Calculations on C22H14N2 (P21/c) (at p = 1 GPa) with r²SCAN+D3(BJ) (remark: without LO-TO splitting) yield a maximum zone-center phonon frequency (no LO-TO splitting) of 3564 cm^-1.
With PET-OMat-S (machine-learned potential), we obtain for intermetallic MgPd4Pt4 (I4/mmm) a C44 of 67.63 GPa, a Poisson's ratio (Voigt–Reuss–Hill average) of 0.357, a longitudinal wave velocity of the polycrystalline aggregate of 4.176 km s⁻¹, a vt (polycrystal) of 1.969 km s⁻¹ and an elastic-constant Debye temperature TD of 264.8 K.
With LDA, we obtain for intermetallic NpPt2 (Fd-3m) a volume per atom of 18 A^3/atom.
Calculations on titanium niobium oxide (Ti3NbO8) (Cmmm) with r2SCAN yield a magnetic moment of 0.1 μ_B/atom.
Calculations on intermetallic Pt3CuZn4 (Cmcm) with PET-OMat-S (machine-learned potential) (remark: without LO-TO splitting) yield a maximum zone-center phonon frequency (no LO-TO splitting) of 215 cm^-1.
With SevenNet-0 (machine-learned potential), we obtain for intermetallic TiWCoCu (Pm) (remark: doubtful: it relaxed to a cell whose proportions differ from the given one's by over 8%) a K0 of 226 GPa.
With r2SCAN, we obtain for intermetallic Ni9ZnBi2 (P4/mmm) an electronic density of states near the Fermi level (within about 0.4 eV) of 0.618 states/eV per atom, a spin polarisation near the Fermi level of -17.52 %, a G_Hill of 67.02 GPa, an aggregate Young's modulus Y (VRH) of 177.1 GPa, a C11 of 248.6 GPa and a C12 of 118.3 GPa.
Calculations on ordered Sc0.5In0.5N (Cm) with r2SCAN yield a volumetric mass density of 6.444 g/cm3, a mean nearest-neighbour distance of 2.263 Å, a length of lattice vector a of 14.17 Å, a lattice parameter b of 3.250 Å, a c of 6.477 Å and an interaxial angle β in the conventional cell of 103.2 °.
With BEEF-vdW, we obtain for Zn2ScPd3 (P4/mmm) an enthalpy of formation of -0.7 eV atom⁻¹.
Calculations on FeAu5 (C2/m) with PBEsol yield a volume per atom of 16 A^3/atom.
With LDA, we obtain for HfFe4Pd (F-43m) a calculated band gap of 0.0 eV.
Calculations on Sc2TiGe (Cmcm) with PBEsol (remark: doubtful: it relaxed to a cell whose proportions differ from the given one's by over 8%) yield an enthalpy of formation of -0.4 eV atom⁻¹.
With HSE06, we obtain for intermetallic HfFe2In (P4/mmm) a calculated band gap of 0.0 eV.
Calculations on MgCd3SeTe3 (Cm) with HSE06 yield a volumetric mass density of 5.145 g/cm3, a mean nearest-neighbour distance of 2.732 Å, a length of lattice vector a of 16.81 Å, a lattice parameter b of 4.552 Å, a c of 7.858 Å and an interaxial angle β in the conventional cell of 117.9 °.
Calculations on bismuth thallium fluoride (BiTlF6) (Fm-3m) (+2.4% [001] uniaxial strain, lateral dimensions fixed) with HSE06 yield a calculated direct band gap of 4.287 eV, a harmonic mean of the directional hole effective masses of 0.695 m₀, a strain energy per atom of 5.944 meV per atom and a uniaxial stress (tension positive) of 3.935 GPa.
Calculations on Cu2ZnGeSe3Te (Cm) with PBEsol yield an electronic density of states near the Fermi level (within about 0.2 eV) of 0.072 states/eV per atom.